First-principles data

| formula | system | theory | remark | log10(kd/s⁻¹) for desorption at 200 °C | log10(kd/s⁻¹) for desorption at 300 °C | log10(kd/s⁻¹) for desorption at 400 °C |
|---|---|---|---|---|---|---|
| HCl on the Si/Ti-terminated (0001) surface of Ti5Si3 | - | detailed balance with unit sticking on rev-vdW-DF2 | this method missed its lab check on binding energies; the program warned about an electronic state | 9.7 | 10.5 | 11.0 |
| NH3 adsorbed on Mo(321) | - | detailed balance with unit sticking on rev-vdW-DF2 | this method missed its lab check on binding energies | 3.4 | 5.4 | 6.7 |
| CF4 adsorbed on Ir(211) | - | detailed balance with unit sticking on rev-vdW-DF2 | this method missed its lab check on binding energies | 13.1 | 13.3 | 13.3 |
| C6H6 adsorbed on Ru/Si-terminated CsCl-type RuSi(110) | - | detailed balance with unit sticking on r²SCAN+rVV10//rev-vdW-DF2 | the same calculation in rev-vdW-DF2 missed its lab check on binding energies | 8.5 | 9.9 | 10.8 |
| Rh(cod)Cp adsorbed on Rh(111) | cod: 1,5-cyclooctadiene | detailed balance with unit sticking on r²SCAN+rVV10//rev-vdW-DF2 | the same calculation in rev-vdW-DF2 missed its lab check on binding energies; the slab's lower magnetic state isn't used | -2.5 | 1.0 | 3.5 |
| CF2CCHC(CF2)OH(ads) on Al-terminated CuAl2(001), θ phase | - | detailed balance with unit sticking on rev-vdW-DF2 | this method missed its lab check on binding energies; some starts fell apart, so it may be short-lived | -14.6 | -8.5 | -4.3 |
| SiBr2I2 adsorbed on Si-terminated tetragonal MoSi2(112) | - | detailed balance with unit sticking on rev-vdW-DF2 | this method missed its lab check on binding energies; an adsorbate has partly split | -2.5 | 0.8 | 3.0 |
| Al(C2H5)2F adsorbed on Al-terminated γ-TiAl(110) | - | detailed balance with unit sticking on rev-vdW-DF2 | this method missed its lab check on binding energies | 2.3 | 5.2 | 7.1 |
| H2 on tetragonal WSi2(112) with Si termination | - | detailed balance with unit sticking on r²SCAN+rVV10//rev-vdW-DF2 | the same calculation in rev-vdW-DF2 missed its lab check on binding energies | 11.4 | 11.3 | 11.2 |
| CH3CHCHCCH on the Al/Ir-terminated (110) surface of IrAl | - | detailed balance with unit sticking on RPBE//rev-vdW-DF2 | the same calculation in rev-vdW-DF2 missed its lab check on binding energies | 4.1 | 6.9 | 8.8 |
| Zn(C2H5)2 adsorbed on Ni(111) | - | detailed balance with unit sticking on r²SCAN+rVV10//rev-vdW-DF2 | the same calculation in rev-vdW-DF2 missed its lab check on binding energies; some starts fell apart, so it may be short-lived | 1.1 | 3.8 | 5.7 |
| ZnCl2 adsorbed on the Ru (0001) facet | - | detailed balance with unit sticking on r²SCAN+rVV10//rev-vdW-DF2 | the same calculation in rev-vdW-DF2 missed its lab check on binding energies; some starts fell apart, so it may be short-lived | -8.3 | -4.3 | -1.5 |
| SiI3OCH3 adspecies on the Si termination of NbSi2(10-12) | - | detailed balance with unit sticking on r²SCAN+rVV10//rev-vdW-DF2 | the same calculation in rev-vdW-DF2 missed its lab check on binding energies | 10.1 | 11.5 | 12.4 |
| TiI3 on the N/Ti-terminated (100) surface of TiN | - | detailed balance with unit sticking on optB88-vdW//rev-vdW-DF2 | the same calculation in rev-vdW-DF2 missed its lab check on binding energies | -19.7 | -13.1 | -8.6 |
| NH3 adsorbed on Si-terminated PtSi(011) (axes b < a < c) | - | detailed balance with unit sticking on r²SCAN+rVV10//rev-vdW-DF2 | the same calculation in rev-vdW-DF2 missed its lab check on binding energies | 1.7 | 4.1 | 5.8 |
| ZrCl3 adsorbed on Si-terminated ZrSi2(021) (axes c < a < b) | - | detailed balance with unit sticking on optB88-vdW//rev-vdW-DF2 | the same calculation in rev-vdW-DF2 missed its lab check on binding energies | -17.4 | -11.3 | -7.0 |
| c-CH2CH2CH2CH2CH2CH2CHCH/Cu(111) | - | detailed balance with unit sticking on r²SCAN+rVV10//rev-vdW-DF2 | the same calculation in rev-vdW-DF2 missed its lab check on binding energies | 6.2 | 8.0 | 9.3 |
| AlCl on the Al/Rh-terminated (110) surface of RhAl | - | detailed balance with unit sticking on optB88-vdW//rev-vdW-DF2 | the same calculation in rev-vdW-DF2 missed its lab check on binding energies | -14.9 | -9.6 | -5.9 |
| SiH3OC(CH3)(CHC(CH3)(O)) adsorbed on Co/Si-terminated CoSi(100) | - | detailed balance with unit sticking on optB88-vdW//rev-vdW-DF2 | the same calculation in rev-vdW-DF2 missed its lab check on binding energies; a lower, chelated state may have been missed | -10.1 | -4.9 | -1.2 |
| HN(CH3)2 adsorption on Ni-terminated δ-Ni2Si(100), axes ordered b < a < c | - | detailed balance with unit sticking on r²SCAN+rVV10//rev-vdW-DF2 | the same calculation in rev-vdW-DF2 missed its lab check on binding energies | -0.3 | 2.6 | 4.6 |
| HCHO adspecies on the Al termination of RuAl(100) | - | detailed balance with unit sticking on rev-vdW-DF2 | this method missed its lab check on binding energies | -2.6 | 0.7 | 3.1 |
| CH3NH2 on the Co/Si-terminated (110) surface of CoSi2 | - | detailed balance with unit sticking on r²SCAN+rVV10//rev-vdW-DF2 | the same calculation in rev-vdW-DF2 missed its lab check on binding energies | 3.6 | 5.8 | 7.4 |
| SiCl2I2 adspecies on the Si termination of NiSi2(111) | - | detailed balance with unit sticking on r²SCAN+rVV10//rev-vdW-DF2 | the same calculation in rev-vdW-DF2 missed its lab check on binding energies | 11.5 | 12.4 | 13.0 |
| AlF3 adsorbed on W(110) | - | detailed balance with unit sticking on rev-vdW-DF2 | this method missed its lab check on binding energies | -3.8 | -0.3 | 2.2 |
| Si-terminated Mo5Si3(110) with an adsorbed Cl atom | - | detailed balance with unit sticking on RPBE//rev-vdW-DF2 | the same calculation in rev-vdW-DF2 missed its lab check on binding energies | -20.7 | -14.6 | -10.3 |
| RhCl(PF3)2* on the Si-terminated RhSi(011) surface (MnP structure type, axes b < a < c) | - | detailed balance with unit sticking on r²SCAN+rVV10//rev-vdW-DF2 | the same calculation in rev-vdW-DF2 missed its lab check on binding energies | -25.3 | -17.8 | -12.6 |
| TaI3 adspecies on the Si termination of TaSi2(10-12) | - | detailed balance with unit sticking on rev-vdW-DF2 | this method missed its lab check on binding energies; the surface itself rearranges | -34.9 | -25.5 | -19.0 |
| SiO adsorbed on Al-terminated Al3Ti(110) | - | detailed balance with unit sticking on rev-vdW-DF2 | this method missed its lab check on binding energies; some starts fell apart, so it may be short-lived | -10.1 | -5.5 | -2.2 |
| CH3Cl adsorbed on the Si-terminated HfSi(210) surface (b < c < a) | - | detailed balance with unit sticking on rev-vdW-DF2 | this method missed its lab check on binding energies | 7.5 | 8.7 | 9.6 |
| SiHCl3 adsorbed on the Co (0001) facet | - | detailed balance with unit sticking on rev-vdW-DF2 | this method missed its lab check on binding energies; some starts fell apart, so it may be short-lived | 12.1 | 12.6 | 13.0 |
| CH3N(CH3)CCH on the Al/Ni-terminated (110) surface of NiAl | - | detailed balance with unit sticking on optB88-vdW//rev-vdW-DF2 | the same calculation in rev-vdW-DF2 missed its lab check on binding energies | -6.8 | -2.5 | 0.5 |
| AlH2Cp adsorbed on Al-terminated Al3Ta(110) | - | detailed balance with unit sticking on RPBE//rev-vdW-DF2 | the same calculation in rev-vdW-DF2 missed its lab check on binding energies | 2.3 | 5.1 | 7.0 |